We ran RPBE//r²SCAN+rVV10 on the reaction AlH2* + F* → Al vacancy + AlH2F(g) at a top Al atom (originally bonded to 6 F) on alpha-AlF3 (01-12), 6-fold coordinated site (1.92 nm² surface cell) (remark: not checked against measurements) and found that its desorption energy of the etch product is 2.90 eV.
When In on Ga's site next to a vacancy of Ga in wurtzite GaN [P63mc] (charge -1, spin 1, about Cs symmetry, nucleus: Ga with 4 N at 1.92 to 1.95 Å, 1.92 Å from the atom with the most spin, mean of 2 alike) is calculated with HSE06 hybrid DFT (remark: the isotropic part lacks core polarization), the principal ⁶⁹Ga hyperfine value (smallest in size) is -50.2 MHz, the principal ⁶⁹Ga hyperfine value (middle in size) is -51.5 MHz and the principal ⁶⁹Ga hyperfine value (largest in size) is -51.9 MHz.
When a 2-atom Re cluster on θ-TaN(0001), with a full layer of NH in the places of the next N (lowest flat-lying form) is calculated with DFT (PBEsol) (remark: an idealized termination; the flat form isn't level), the shortest Re-Re distance within the cluster is 2.21 Å, the shortest distance to a surface N atom is 1.91 Å, the net Bader charge on the cluster is 0.88 e, the net Hirshfeld spin moment on the cluster is 0.9 μB and the adhesion energy against the free cluster frozen in this shape (positive if bound) is 4.01 eV.
We ran HSE06 (partly with r²SCAN force constants) + T-matrix and Boltzmann transport on Co on Zn's site in wurtzite ZnO [P63mc] (neutral, 3 unpaired electrons, 1e20 defects/cm³, averaged over directions) (remark: the same calculation in r2SCAN missed its lab check; leaves out scattering by the defect's spin or reorientation; the change in the bonds probably reaches beyond the atoms calculated) and found that its reduction of the lattice thermal conductivity at 300 K is 0.59 % and its added thermal resistivity at 300 K is 0.11 m K/kW.
When P on Si's site next to a vacancy of Hf in HfSiO4 [I41/amd] (charge 0, spin 1/2, about C1 symmetry, nucleus: O with 1 Si at 1.63 Å and 2 Hf at 2.10 to 2.33 Å, 2.76 Å from the atom with the most spin) is calculated with r²SCAN on HSE06 geometries (remark: this charge is never the stable one), the net spin on the atom (in its Voronoi cell) is 0.039 electrons.
When the band of the rock of CH3 bonded to C (mixed with the wag of CH2 bonded to C and Zn; the 2nd highest in wavenumber of 4 such; 2 modes per cell) at the reacting site after the step ZnEt2 → ZnEt* + Et* on Ru(0001), with a quarter layer of O in hcp hollows (2×2) (cell area 1.0 nm²) is calculated with rev-vdW-DF2 (remark: not checked against measurements; the product may have lower forms), the infrared intensity (per cell, field normal to the surface) is 34 km/mol.
When Hf0.5Zr0.5O2 (polar orthorhombic, Pca2_1) co-doped with Al on 3.12% and Gd on 3.12% of cation sites, with charge-compensating vacancies on 1.56% of the O sublattice (no applied stress, one quasirandom Hf15Zr15AlGdO63 supercell, single-domain homogeneous reversal, Pbcm-mediated, O crossing from one side of the cation planes to the other) is calculated with r²SCAN+rVV10 (remark: this method missed its lab check; real films switch at far lower fields), the intrinsic coercive field from the path's steepest slope (forward) is 13.9 MV/cm and the intrinsic coercive field from the path's steepest slope (backward) is 13.6 MV/cm.
When a Ga atom (bonded to 6 O at 1.87 to 2.19 Å) in non-crystalline Ga-Zn oxide of metal composition Ga:Zn = 5:1 (quenched structure 8, no defects) is calculated with LAK on r²SCAN geometries (remark: such values missed their lab check; a learned potential made the glass), the quadrupole coupling C_Q of ⁷¹Ga is -17.9 MHz.
We ran r²SCAN+rVV10 on the etch step (*O)SiCl3 + HCl(g) + H2O(g) → *OH + H2O(g) + SiCl4(g) (HCl breaking the last Si-O back bond, with H2O as the proton's relay; once the site has reacted with 2 HCl) on α-cristobalite SiO2(101) with 4.9 Cl per nm² (1.63 nm² cell) and found that its length of the new O-H bond in the product is 0.98 Å.
When interstitial H in amorphous InGaZnO4 of low density (5.24 g/cm³) (168-atom sample no. 5) is calculated with HSE06 + transition-state theory with r²SCAN prefactors (remark: a learned potential made the glass; the activation energy is too high, to judge by measurements), the log10 of the defect's diffusivity in cm²/s (charge +1, at 100 °C) is -14.8, the log10 of the defect's diffusivity in cm²/s (charge +1, at 200 °C) is -12.0, the log10 of the defect's diffusivity in cm²/s (charge +1, at 300 °C) is -10.3 and the log10 of the defect's diffusivity in cm²/s (charge +1, at 400 °C) is -9.1.
When the band of the Ge-H stretch of GeH bonded to three Ge (the higher in wavenumber of 2 such; 2 modes per cell) at the reacting site after the step Ge-H* + SiMe3(NMe2) → Ge-SiMe3* + HNMe2 on Ge(111), with one H on each top Ge atom (1.2 nm² cell) is calculated with r²SCAN+rVV10 (remark: the product may have lower forms), the harmonic wavenumber (intensity-weighted mean) is 2070 cm-1, the anharmonic wavenumber (Morse estimate) is 1990 cm-1 and the harmonic wavenumber with D in place of H is 1473 cm-1.
We ran rev-vdW-DF2 on HfCp2Cl adsorbed on Si-terminated HfSi(210) (axes b < c < a) (remark: this method missed its lab check) and found that its formation energy (against Hf(s), CH4(g), HCl(g) and H2(g)) is 6.57 eV.
When a surface W atom (bonded to 10 W, and to C of the adsorbate; level with the adsorbate-free surface's top heavy atom; one of 2 alike) beside the adsorbed product of the step AlMe2* → AlMe* + Me* (earlier: AlMe3 monomer dissociates at its bond to Me) on bare W(110) slab (adsorbate coverage of 0.88 per nm²) is calculated with r²SCAN on r²SCAN+rVV10 geometries (remark: the product may have lower forms), the Bader charge of W (ground state) is 0.20 e and the Bader charge of W (with the core hole, counting its charge) is -0.39 e.
When Li at the Al position adjacent to Sc at the Al position in wurtzite aluminum nitride (charge 0, spin 1, about Cs symmetry, nucleus: N with 3 Al at 1.88 to 1.91 Å and 1 Li at 2.16 Å, with the most spin, mean of 2 alike) is calculated with HSE06 hybrid DFT, the isotropic ¹⁴N hyperfine coupling a is 10.2 MHz, the axial ¹⁴N hyperfine coupling b (A∥ = a + 2b) is 17.0 MHz, the quadrupole coupling eQVzz/h of ¹⁴N is 5.38 MHz, the field-gradient asymmetry η is 0.02, the net spin on the atom (in its Voronoi cell) is 0.727 electrons and the net s spin on the atom (in its PAW sphere) is 0.017 electrons.
When a Zn atom (bonded to 4 O; 1.46 Å from the defect) at an O vacancy with one H 3.9 Å away (charge -1; as H on metal; the missing O was bonded to 1 In, 2 Ga and 1 Zn; the metals nearest to the vacant site are Zn at 1.5 Å, Ga at 1.8 Å, Ga at 2.1 Å, Zn at 2.6 Å and In at 3.6 Å) in amorphous phase of In-Ga-Zn-O with 2:3:1 cation stoichiometry is calculated with LAK on r²SCAN geometries (remark: such values missed their lab check; a learned potential made the glass; metals trap two of the electrons, and in HSE06 such forms are almost never as stable as charge +1), the quadrupole coupling C_Q of ⁶⁷Zn is 6.9 MHz.
When perovskite-type SrZrO3 in which hafnium replaces 6 of the zirconium atoms in 8 formula units (monodomain at 0 K and constant strain, one unstressed quasi-random configuration, SG P21/m, pseudocubic lattice parameters a ≤ b ≤ c) is calculated with DFT-LDA (remark: the same calculation in r2SCAN+rVV10 missed its lab check), the mean static permittivity is 29.0, the static permittivity along a is 30.6, the static permittivity along b is 28.1 and the static permittivity along c is 28.3.